First-principles data

When Ru-99 Moessbauer spectrometry of orthorhombic Ru2CaB6 (No. 71) is calculated with r²SCAN, the ruthenium isomer shift referenced to metallic ruthenium is -0.23 mm/s, the Ru Mössbauer quadrupole coupling constant e²qQ is 0.51 mm/s, the zz component of the Ru electric-field-gradient tensor in its principal axis system is 6.52 ×10²¹ V/m² and the Ru-site field-gradient asymmetry parameter is 0.94. We ran r²SCAN on Ru-99 Moessbauer spectrometry of tetragonal Ir6RuCo (No. 123) and found that its ruthenium isomer shift referenced to metallic ruthenium is -0.17 mm/s and its Ru Mössbauer quadrupole coupling constant e²qQ is 0.03 mm/s. We ran r²SCAN on Ru-99 Moessbauer spectrometry of monoclinic Ru2La2Si (No. 15) and found that its ruthenium isomer shift referenced to metallic ruthenium is -0.14 mm/s, its Ru Mössbauer quadrupole coupling constant e²qQ is 1.09 mm/s, its zz component of the Ru electric-field-gradient tensor in its principal axis system is 14.1 ×10²¹ V/m² and its Ru-site field-gradient asymmetry parameter is 0.83. We ran r²SCAN on Ru-99 Moessbauer spectrometry of cubic Ru2Dy2O7 (No. 227) and found that its ruthenium isomer shift referenced to metallic ruthenium is -0.25 mm/s, its Ru Mössbauer quadrupole coupling constant e²qQ is -1.21 mm/s, its zz component of the Ru electric-field-gradient tensor in its principal axis system is -15.6 ×10²¹ V/m² and its Ru-site field-gradient asymmetry parameter is 0.04. When Ru-99 Moessbauer spectrometry of cubic RuNaCs2F6 (No. 225) is calculated with r²SCAN, the ruthenium isomer shift referenced to metallic ruthenium is -0.77 mm/s, the Ru Mössbauer quadrupole coupling constant e²qQ is -1.83 mm/s, the zz component of the Ru electric-field-gradient tensor in its principal axis system is -23.6 ×10²¹ V/m² and the Ru-site field-gradient asymmetry parameter is 0.00. We ran r²SCAN on Ru-99 Moessbauer spectrometry of monoclinic RuNa2Cl6 (No. 14) and found that its ruthenium isomer shift referenced to metallic ruthenium is -0.39 mm/s, its Ru Mössbauer quadrupole coupling constant e²qQ is 1.57 mm/s, its zz component of the Ru electric-field-gradient tensor in its principal axis system is 20.3 ×10²¹ V/m² and its Ru-site field-gradient asymmetry parameter is 0.15. We ran r²SCAN on Ru-99 Moessbauer spectrometry of hexagonal Ga3RhRu2Sc3 (No. 189) and found that its ruthenium isomer shift referenced to metallic ruthenium is -0.06 mm/s, its Ru Mössbauer quadrupole coupling constant e²qQ is 0.41 mm/s, its zz component of the Ru electric-field-gradient tensor in its principal axis system is 5.25 ×10²¹ V/m² and its Ru-site field-gradient asymmetry parameter is 0.00. When Ru-99 Moessbauer spectrometry of tetragonal Ru4EuB4 (No. 142) is calculated with r²SCAN, the ruthenium isomer shift referenced to metallic ruthenium is -0.23 mm/s, the Ru Mössbauer quadrupole coupling constant e²qQ is -0.46 mm/s, the zz component of the Ru electric-field-gradient tensor in its principal axis system is -5.90 ×10²¹ V/m² and the Ru-site field-gradient asymmetry parameter is 0.49. We ran r²SCAN on Ru-99 Moessbauer spectrometry of tetragonal PtRuCa2N (No. 123) and found that its ruthenium isomer shift referenced to metallic ruthenium is -0.13 mm/s, its Ru Mössbauer quadrupole coupling constant e²qQ is -1.41 mm/s, its zz component of the Ru electric-field-gradient tensor in its principal axis system is -18.2 ×10²¹ V/m² and its Ru-site field-gradient asymmetry parameter is 0.00. When the 99Ru Mössbauer spectrum of Ti3RuTe6 (R-3) is calculated with r²SCAN, the ruthenium isomer shift referenced to metallic ruthenium is -0.78 mm/s, the Ru Mössbauer quadrupole coupling constant e²qQ is 0.05 mm/s, the zz component of the Ru electric-field-gradient tensor in its principal axis system is 0.70 ×10²¹ V/m² and the Ru-site field-gradient asymmetry parameter is 0.00. When the 99Ru Mössbauer spectrum of Ta3Mn2Ru (P4/mmm) is calculated with r²SCAN, the ruthenium isomer shift referenced to metallic ruthenium is 0.01 mm/s and the Ru Mössbauer quadrupole coupling constant e²qQ is 0.02 mm/s. We ran r²SCAN on Ru-99 Moessbauer spectrometry of double perovskite RuTmBa2O6 and found that its ruthenium isomer shift referenced to metallic ruthenium is 0.07 mm/s and its Ru Mössbauer quadrupole coupling constant e²qQ is 0.00 mm/s. When Ru-99 Moessbauer spectrometry of cubic AlIrRuFe (No. 216) is calculated with r²SCAN, the ruthenium isomer shift referenced to metallic ruthenium is -0.42 mm/s and the Ru Mössbauer quadrupole coupling constant e²qQ is 0.00 mm/s. We ran r²SCAN on Ru-99 Moessbauer spectrometry of tetragonal Ru2Sc3 (No. 139) and found that its ruthenium isomer shift referenced to metallic ruthenium is -0.07 mm/s, its Ru Mössbauer quadrupole coupling constant e²qQ is 0.20 mm/s, its zz component of the Ru electric-field-gradient tensor in its principal axis system is 2.61 ×10²¹ V/m² and its Ru-site field-gradient asymmetry parameter is 0.00. We ran r²SCAN on the 99Ru Mössbauer spectrum of La2RuZn16 (R3m) and found that its ruthenium isomer shift referenced to metallic ruthenium is -0.55 mm/s, its Ru Mössbauer quadrupole coupling constant e²qQ is 0.26 mm/s, its zz component of the Ru electric-field-gradient tensor in its principal axis system is 3.38 ×10²¹ V/m² and its Ru-site field-gradient asymmetry parameter is 0.00. We ran r²SCAN on Ru-99 Moessbauer spectrometry of hexagonal Al3Ru2NiU3 (No. 189) and found that its ruthenium isomer shift referenced to metallic ruthenium is 0.23 mm/s, its Ru Mössbauer quadrupole coupling constant e²qQ is 1.11 mm/s, its zz component of the Ru electric-field-gradient tensor in its principal axis system is 14.3 ×10²¹ V/m² and its Ru-site field-gradient asymmetry parameter is 0.31. When Ru-99 Moessbauer spectrometry of tetragonal Rh2RuY4 (No. 139) is calculated with r²SCAN, the ruthenium isomer shift referenced to metallic ruthenium is -0.03 mm/s, the Ru Mössbauer quadrupole coupling constant e²qQ is 0.38 mm/s, the zz component of the Ru electric-field-gradient tensor in its principal axis system is 4.92 ×10²¹ V/m² and the Ru-site field-gradient asymmetry parameter is 0.00. When the 99Ru Mössbauer spectrum of TiCrRuGa (F-43m) is calculated with r²SCAN, the ruthenium isomer shift referenced to metallic ruthenium is -0.28 mm/s and the Ru Mössbauer quadrupole coupling constant e²qQ is 0.00 mm/s. When Ru-99 Moessbauer spectrometry of hexagonal Ru3Sc3SiAs2 (No. 189) is calculated with r²SCAN, the ruthenium isomer shift referenced to metallic ruthenium is -0.39 mm/s, the Ru Mössbauer quadrupole coupling constant e²qQ is 0.15 mm/s, the zz component of the Ru electric-field-gradient tensor in its principal axis system is 1.97 ×10²¹ V/m² and the Ru-site field-gradient asymmetry parameter is 0.31. When Ru-99 Moessbauer spectrometry of tetragonal RuCr2Ta3 (No. 123) is calculated with r²SCAN, the ruthenium isomer shift referenced to metallic ruthenium is 0.01 mm/s, the Ru Mössbauer quadrupole coupling constant e²qQ is -0.26 mm/s, the zz component of the Ru electric-field-gradient tensor in its principal axis system is -3.33 ×10²¹ V/m² and the Ru-site field-gradient asymmetry parameter is 0.00. We ran r²SCAN on the 99Ru Mössbauer spectrum of Ru2InP (Pmmn) and found that its ruthenium isomer shift referenced to metallic ruthenium is -0.55 mm/s, its Ru Mössbauer quadrupole coupling constant e²qQ is 0.51 mm/s, its zz component of the Ru electric-field-gradient tensor in its principal axis system is 6.64 ×10²¹ V/m² and its Ru-site field-gradient asymmetry parameter is 0.30. We ran r²SCAN on Ru-99 Moessbauer spectrometry of tetragonal Ga6RuLa (No. 123) and found that its ruthenium isomer shift referenced to metallic ruthenium is -0.35 mm/s, its Ru Mössbauer quadrupole coupling constant e²qQ is 0.16 mm/s, its zz component of the Ru electric-field-gradient tensor in its principal axis system is 2.03 ×10²¹ V/m² and its Ru-site field-gradient asymmetry parameter is 0.00. We ran r²SCAN on Ru-99 Moessbauer spectrometry of orthorhombic In4RuCa (No. 63) and found that its ruthenium isomer shift referenced to metallic ruthenium is -0.49 mm/s, its Ru Mössbauer quadrupole coupling constant e²qQ is -0.31 mm/s, its zz component of the Ru electric-field-gradient tensor in its principal axis system is -4.05 ×10²¹ V/m² and its Ru-site field-gradient asymmetry parameter is 0.34.